Computed values

r2SCAN+rVV10 gives InAlBN3 (P3m1) (on the lattice of GaAlBN3) a calculated band gap of 1.89 eV.